Calculated properties

DFT-PBEsol gives half-Heusler HfRhAs a Hill-averaged shear modulus GH of 61.22 GPa, a Young's modulus E in the Hill approximation of 163.9 GPa, a C11 of 230.5 GPa, a C12 of 138.6 GPa, a C44 of 74.16 GPa and a ν (Hill average) of 0.339.

DFT-r2SCAN gives FrRbK2Br4 (space group P2/m) a Hill-averaged shear modulus GH of 6.95 GPa, a Young's modulus E in the Hill approximation of 17.90 GPa, a ν (Hill average) of 0.288, a longitudinal sound speed in the polycrystalline material of 2.564 km/s, a speed of sound (shear waves, polycrystal) of 1.398 km/s and a θD^el of 134.4 K.